La$_{2}$BiO$_{2}$ (101) (I4/mmm) on GeO$_{2}$ (100) (P4$_{2}$/mnm) by r2SCAN+rVV10 → minimum interfacial distance 2.37 Å, interfacial dipole energy -3.94 eV
Cd16O3S13 [P-4m2] by DFT-HSE06 → theoretical energy gap 1.47 eV
BeGe$_{2}$Hf$_{3}$Zr$_{3}$ [P-62m, hexagonal] by DFT-r2SCAN → mean atomic volume 19.3 Å³ per atom
monoclinic HfZrO₄(001) [ferroelectric hafnia (100)]/Cu₂ZnGeS₄(001) heterojunction by r2SCAN+rVV10 with HSE06 band edges → hole barrier from the film into the substrate -3.43 eV, electron barrier from the substrate into the film 0.626 eV